DFT results

cubic AsGa, Pt_Ga, charge -2, spin 1/2, about Cs symmetry, nucleus: As with 3 Ga at 2.40 to 2.43 Å and 1 Pt at 2.41 Å, 2.41 Å from the atom with the most spin, mean of 2 alike by HSE06 hybrid DFT (remark: the isotropic part lacks core polarization; in a test radical the isotropic part was over 25% off the all-electron value) → A_iso(⁷⁵As) 43.3 MHz, ⁷⁵As dipolar hyperfine coupling A_dip (A∥ = A_iso + 2A_dip) 10.7 MHz
low quartz (O2Si), Hf_Si-As_Si, charge 0, spin 1/2, about C1 symmetry, nucleus: As with 4 O at 1.72 to 1.86 Å, part of the defect and with the most spin by PBEsol on HSE06 geometries (remark: this charge is never the stable one; the isotropic part lacks core polarization; in a test radical the isotropic part was over 25% off the all-electron value) → A_iso(⁷⁵As) 3769 MHz, ⁷⁵As dipolar hyperfine coupling A_dip (A∥ = A_iso + 2A_dip) 84.9 MHz